the Mn–Mo pair (neutral atoms, isolated) (lowest-energy state found, with respect to the isolated atoms) was studied in scalar-relativistic ωB97M-V (remark: not checked against measurements), where its energy relative to the separated atoms at R = 2 Å equals 0.569 eV and its energy relative to the separated atoms at R = 2.2 Å equals -0.038 eV. the Cd–Lu pair (neutral atoms, isolated) (lowest-energy state found, with respect to the isolated atoms) was studied in scalar-relativistic MP2 (remark: not checked against measurements), where its energy relative to the separated atoms at R = 0.45 Å equals 5299.4 eV, its energy relative to the separated atoms at R = 1 Å equals 244.5 eV, its energy relative to the separated atoms at R = 1.1 Å equals 156.1 eV, its energy relative to the separated atoms at R = 1.2 Å equals 101.8 eV, its energy relative to the separated atoms at R = 1.3 Å equals 67.33 eV and its energy relative to the separated atoms at R = 1.4 Å equals 44.93 eV. the Mn–Hg pair (neutral atoms, isolated) (lowest-energy state found, with respect to the isolated atoms) was studied in scalar-relativistic ωB97M-V (remark: not checked against measurements), where its energy relative to the separated atoms at R = 0.7 Å equals 764.1 eV, its energy relative to the separated atoms at R = 0.8 Å equals 445.5 eV, its energy relative to the separated atoms at R = 0.9 Å equals 272.2 eV, its energy relative to the separated atoms at R = 1 Å equals 172.6 eV, its energy relative to the separated atoms at R = 1.1 Å equals 113.1 eV and its energy relative to the separated atoms at R = 1.2 Å equals 76.44 eV. an isolated pair of neutral He and Cr atoms (lowest electronic state found, relative to the separate atoms) was studied in scalar-relativistic CCSD(T) (remark: not checked against measurements), where its energy relative to the separated atoms at R = 0.07 Å equals 6129.7 eV, its energy relative to the separated atoms at R = 0.1 Å equals 3634.7 eV, its energy relative to the separated atoms at R = 0.125 Å equals 2567.8 eV, its energy relative to the separated atoms at R = 0.15 Å equals 1909.8 eV, its energy relative to the separated atoms at R = 0.2 Å equals 1155.1 eV and its energy relative to the separated atoms at R = 0.25 Å equals 742.1 eV. the Mg–Rh pair (neutral atoms, isolated) (lowest-energy state found, with respect to the isolated atoms) was studied in scalar-relativistic r²SCAN (remark: not checked against measurements), where its energy relative to the separated atoms at R = 1.8 Å equals 1.012 eV, its energy relative to the separated atoms at R = 2 Å equals -0.725 eV and its energy relative to the separated atoms at R = 2.2 Å equals -1.330 eV. the Co–Bi pair (neutral atoms, isolated) (lowest-energy state found, with respect to the isolated atoms) was studied in scalar-relativistic ωB97M-V (remark: not checked against measurements), where its energy relative to the separated atoms at R = 0.35 Å equals 7954.0 eV, its energy relative to the separated atoms at R = 0.4 Å equals 5450.8 eV, its energy relative to the separated atoms at R = 0.45 Å equals 3862.7 eV, its energy relative to the separated atoms at R = 0.5 Å equals 2790.5 eV, its energy relative to the separated atoms at R = 0.6 Å equals 1486.8 eV and its energy relative to the separated atoms at R = 0.7 Å equals 832.5 eV. the Pd–W pair (neutral atoms, isolated) (lowest-energy state found, with respect to the isolated atoms) was studied in scalar-relativistic r²SCAN (remark: not checked against measurements; lacks spin-orbit coupling, which matters here), where its energy relative to the separated atoms at R = 1.1 Å equals 144.1 eV, its energy relative to the separated atoms at R = 1.2 Å equals 88.34 eV, its energy relative to the separated atoms at R = 1.3 Å equals 53.96 eV, its energy relative to the separated atoms at R = 1.4 Å equals 32.46 eV, its energy relative to the separated atoms at R = 1.5 Å equals 19.11 eV and its energy relative to the separated atoms at R = 1.6 Å equals 10.77 eV. Within scalar-relativistic PBE0, the Sc–Ir pair (neutral atoms, isolated) (lowest-energy state found, with respect to the isolated atoms) (remark: not checked against measurements) is found to have an energy relative to the separated atoms at R = 0.3 Å of 9124.7 eV, an energy relative to the separated atoms at R = 0.35 Å of 6109.3 eV, an energy relative to the separated atoms at R = 0.4 Å of 4191.0 eV, an energy relative to the separated atoms at R = 0.45 Å of 2942.1 eV, an energy relative to the separated atoms at R = 0.5 Å of 2119.3 eV and an energy relative to the separated atoms at R = 0.6 Å of 1170.4 eV. the Sr–Lu pair (neutral atoms, isolated) (lowest-energy state found, with respect to the isolated atoms) was studied in scalar-relativistic ωB97M-V (remark: not checked against measurements), where its energy relative to the separated atoms at R = 1.4 Å equals 45.04 eV, its energy relative to the separated atoms at R = 1.5 Å equals 31.53 eV, its energy relative to the separated atoms at R = 1.6 Å equals 22.27 eV, its energy relative to the separated atoms at R = 1.8 Å equals 11.58 eV, its energy relative to the separated atoms at R = 2 Å equals 6.215 eV and its energy relative to the separated atoms at R = 2.2 Å equals 3.564 eV. an isolated pair of neutral O and Pb atoms (lowest electronic state found, relative to the separate atoms) was studied in scalar-relativistic ωB97M-V (remark: not checked against measurements; lacks spin-orbit coupling, which matters here), where its energy relative to the separated atoms at R = 1.5 Å equals 0.786 eV, its energy relative to the separated atoms at R = 1.6 Å equals -2.232 eV and its energy relative to the separated atoms at R = 1.8 Å equals -4.609 eV. Within scalar-relativistic MP2, the Co–Cs pair (neutral atoms, isolated) (lowest-energy state found, with respect to the isolated atoms) (remark: not checked against measurements) is found to have an energy relative to the separated atoms at R = 0.45 Å of 3042.0 eV, an energy relative to the separated atoms at R = 0.5 Å of 2168.3 eV, an energy relative to the separated atoms at R = 0.6 Å of 1175.1 eV, an energy relative to the separated atoms at R = 0.7 Å of 690.1 eV, an energy relative to the separated atoms at R = 0.8 Å of 416.9 eV and an energy relative to the separated atoms at R = 0.9 Å of 249.9 eV. the Ca–Rb pair (neutral atoms, isolated) (lowest-energy state found, with respect to the isolated atoms) was studied in scalar-relativistic Hartree-Fock (remark: not checked against measurements), where its energy relative to the separated atoms at R = 3.25 Å equals 0.891 eV, its energy relative to the separated atoms at R = 3.5 Å equals 0.524 eV and its energy relative to the separated atoms at R = 3.75 Å equals 0.282 eV. an isolated pair of neutral H and Cr atoms (lowest electronic state found, relative to the separate atoms) was studied in scalar-relativistic PBE0 (remark: not checked against measurements), where its energy relative to the separated atoms at R = 0.6 Å equals 36.98 eV, its energy relative to the separated atoms at R = 0.7 Å equals 21.72 eV, its energy relative to the separated atoms at R = 0.8 Å equals 12.87 eV, its energy relative to the separated atoms at R = 0.9 Å equals 7.355 eV, its energy relative to the separated atoms at R = 1 Å equals 3.765 eV and its energy relative to the separated atoms at R = 1.1 Å equals 1.401 eV. the He–In pair (neutral atoms, isolated) (lowest-energy state found, with respect to the isolated atoms) was studied in scalar-relativistic CCSD(T) (remark: not checked against measurements), where its energy relative to the separated atoms at R = 0.3 Å equals 863.3 eV, its energy relative to the separated atoms at R = 0.35 Å equals 595.0 eV, its energy relative to the separated atoms at R = 0.4 Å equals 419.8 eV, its energy relative to the separated atoms at R = 0.45 Å equals 303.8 eV, its energy relative to the separated atoms at R = 0.5 Å equals 225.6 eV and its energy relative to the separated atoms at R = 0.6 Å equals 133.0 eV. the He–Ag pair (neutral atoms, isolated) (lowest-energy state found, with respect to the isolated atoms) was studied in scalar-relativistic MP2 (remark: not checked against measurements), where its energy relative to the separated atoms at R = 0.7 Å equals 70.69 eV, its energy relative to the separated atoms at R = 0.8 Å equals 43.81 eV, its energy relative to the separated atoms at R = 0.9 Å equals 27.54 eV, its energy relative to the separated atoms at R = 1 Å equals 17.39 eV, its energy relative to the separated atoms at R = 1.1 Å equals 11.04 eV and its energy relative to the separated atoms at R = 1.2 Å equals 7.105 eV. an isolated pair of neutral Li and Mn atoms (lowest electronic state found, relative to the separate atoms) was studied in scalar-relativistic ωB97M-V (remark: not checked against measurements), where its energy relative to the separated atoms at R = 2.2 Å equals 0.478 eV and its energy relative to the separated atoms at R = 2.4 Å equals 0.063 eV.